Calculated properties

1. ordered Ta<sub>0.375</sub>Nb<sub>0.625</sub>P [Cm], substitutional C impurity at the P site (site 4 of 8), 1 in every 16 substituted: GGA-PBEsol electronic DOS in a window of about ±0.4 eV centered on the Fermi energy 0.324 states/eV per atom
2. ScNiZn<sub>4</sub> [Pmma], substitutional Mn impurity at the Sc site, 1 in every 4 substituted: r²SCAN electronic DOS in a window of about ±0.4 eV centered on the Fermi energy 0.441 states/eV per atom, spin polarisation near the Fermi level -4.55 %, total spin magnetic moment of the cell 4.068 μ_B, largest on-site spin moment 4.119 μ_B
3. Pd8SnPb3 [Pm]: r²SCAN electronic DOS in a window of about ±0.4 eV centered on the Fermi energy 0.386 states/eV per atom
4. Mg<sub>3</sub>Rh<sub>3</sub>Ge [R-3m], substitutional Zn impurity at the Mg site, 1 in every 12 substituted: r²SCAN electronic DOS in a window of about ±0.4 eV centered on the Fermi energy 0.203 states/eV per atom
5. Pd<sub>3</sub>In<sub>7</sub> [Im-3m]: r²SCAN+D3(BJ) electronic DOS in a window of about ±0.4 eV centered on the Fermi energy 0.211 states/eV per atom
6. La3CSb [Pm-3m]: r²SCAN electronic DOS in a window of about ±0.4 eV centered on the Fermi energy 0.685 states/eV per atom, Voigt–Reuss–Hill shear modulus 41.03 GPa, aggregate Young's modulus Y (VRH) 102.3 GPa, second-order elastic constant C<sub>11</sub> 138.1 GPa, second-order elastic constant C<sub>12</sub> 31.92 GPa, second-order elastic constant C<sub>44</sub> 34.50 GPa
7. Sn4SiGe5 [Cm], neutral Sn vacancy (site 3 of 4), 30-atom cell: GGA-PBEsol electronic DOS in a window of about ±0.4 eV centered on the Fermi energy 0.243 states/eV per atom
8. calcium nickel nitride [P4<sub>2</sub>/mmc], substitutional P impurity at the N site, 1 in every 8 substituted: mBEEF electronic DOS in a window of about ±0.4 eV centered on the Fermi energy 0.487 states/eV per atom
9. ordered Ta<sub>0.625</sub>Nb<sub>0.375</sub>C [R-3m], substitutional Hf impurity at the Nb site (site 2 of 2), 16.7% Hf substitution: GGA-PBEsol electronic DOS in a window of about ±0.4 eV centered on the Fermi energy 0.322 states/eV per atom
10. CaLaPt<sub>4</sub>Sn<sub>2</sub> [P-6m2], neutral La vacancy defect, supercell size: 32 atoms: r²SCAN+SOC electronic DOS in a window of about ±0.4 eV centered on the Fermi energy 0.452 states/eV per atom
11. Ta<sub>4</sub>Cr<sub>3</sub> [P6/mmm]: rVV10 electronic DOS in a window of about ±0.4 eV centered on the Fermi energy 0.860 states/eV per atom
12. ordered Ta<sub>0.125</sub>Nb<sub>0.875</sub>P [Cmm2], neutral Ta-on-Nb antisite defect (site 3 of 4), supercell size: 32 atoms: r²SCAN+SOC electronic DOS in a window of about ±0.4 eV centered on the Fermi energy 0.217 states/eV per atom
13. LaAg<sub>5</sub> [P6/mmm], substitutional Pt impurity at the Ag site (6-fold site), 1 in every 30 substituted: HSE electronic DOS in a window of about ±0.4 eV centered on the Fermi energy 0.483 states/eV per atom
14. NpP [Fm-3m], Se substituting for P, 12.5% Se: GGA-PBEsol electronic DOS in a window of about ±0.4 eV centered on the Fermi energy 2.987 states/eV per atom, spin polarisation near the Fermi level 84.63 %, total spin magnetic moment of the cell 29.51 μ_B, largest on-site spin moment 3.207 μ_B
15. Ni6AgBi [P4/mmm]: WC electronic DOS in a window of about ±0.4 eV centered on the Fermi energy 1.453 states/eV per atom, spin polarisation near the Fermi level -16.92 %, largest on-site spin moment 0.171 μ_B
16. Ag2In [P-6m2], neutral In vacancy (site 3 of 3), 48-atom cell: EV93 (remark: doubtful) electronic DOS in a window of about ±0.4 eV centered on the Fermi energy 0.251 states/eV per atom